* ligand loss on Ir(100) (Ir(acac)3* → Ir(acac)2* + acac*), acac: acetylacetonate: harmonic transition-state theory on RPBE//rev-vdW-DF2 (remark: DFT didn't follow the whole path; the reactant is unbound in this method, so this means little) 200 °C forward rate constant, log10(k/s⁻¹) -6.3, 300 °C forward rate constant, log10(k/s⁻¹) -3.0, 400 °C forward rate constant, log10(k/s⁻¹) -0.6
* SiCl₄(ads) → SiCl₃(ads) + Cl(ads) on Mo₃Si(110) (Si termination, I precoverage 5.9 nm⁻²), 1.35 nm² cell: harmonic transition-state theory on rev-vdW-DF2 (remark: this method missed its lab check on clean surfaces' barriers; the layer rearranges into a higher form than its reference, and a lower one may exist; DFT didn't follow the whole path; may be too fast, as any rise to the separated fragments isn't counted) 200 °C forward rate constant, log10(k/s⁻¹) -16.0, 300 °C forward rate constant, log10(k/s⁻¹) -11.2, 400 °C forward rate constant, log10(k/s⁻¹) -7.8, log10 of the reactive sticking coefficient at 300 °C, neglecting site blocking by the layer -24.7
* reaction Rh(acac)(cod)* + O* → Rh(CH3C(O)CHC(CH2)O)(cod)* + OH* on Rh(100), acac: acetylacetonate, cod: 1,5-cyclooctadiene: harmonic transition-state theory on optB88-vdW//rev-vdW-DF2 (remark: the same calculation in rev-vdW-DF2 missed its lab check on barriers) lg(kf/s⁻¹) at 200 °C, site-normalised, unit coverages 2.9, lg(kf/s⁻¹) at 300 °C, site-normalised, unit coverages 4.6, lg(kf/s⁻¹) at 400 °C, site-normalised, unit coverages 5.8
* the reaction C2H6* → C2H5* + H* on Al-terminated D023-ZrAl3(110): harmonic transition-state theory on optB88-vdW//rev-vdW-DF2 (remark: the same calculation in rev-vdW-DF2 missed its lab check on barriers) 200 °C forward rate constant, log10(k/s⁻¹) -1.9, 300 °C forward rate constant, log10(k/s⁻¹) 0.4, 400 °C forward rate constant, log10(k/s⁻¹) 2.0, lg(k_rev/s⁻¹) at 300 °C, site-normalised, unit coverages 2.2, log10 of the reaction probability per gas-surface collision at 300 °C -11.2